DFT results

tetragonal platinum monoboride in I4/mmm, No. 139 by DFT (r2SCAN) -> formation energy -0.23 eV/atom
Sc3VRu4 in P4/mmm by DFT (r2SCAN) -> formation energy -0.55 eV/atom
orthorhombic rubidium hydrogen selenate in P2_12_12_1, No. 19 by DFT (r2SCAN) -> formation energy -1.19 eV/atom
orthorhombic Mg2TaIr3 in Cmmm, No. 65 by DFT (r2SCAN) -> formation energy -0.65 eV/atom
monoclinic Ni2Pt6Au in C2/m, No. 12 by DFT (r2SCAN) -> formation energy -0.04 eV/atom
orthorhombic Mn6Co5Zn in Cmmm, No. 65 by DFT (r2SCAN) -> formation energy -0.14 eV/atom
Cs6H3Br2Cl in C2/m by r2SCAN+rVV10 -> formation energy -1.19 eV/atom
hexagonal NbIrGa in P-6m2, No. 187 by DFT (r2SCAN) -> formation energy -0.62 eV/atom
monoclinic Er5Co4Si14 in P2_1/c, No. 14 by DFT (r2SCAN) -> formation energy -0.64 eV/atom
orthorhombic SrAlO(BO3) in Pccn, No. 56 by DFT (r2SCAN) -> formation energy -3.13 eV/atom
rhombohedral Rb2YTe3O12 in R-3m, No. 166 by DFT (r2SCAN) -> formation energy -1.60 eV/atom
triclinic Ni13As2 in P-1, No. 2 by DFT (r2SCAN) -> formation energy -0.03 eV/atom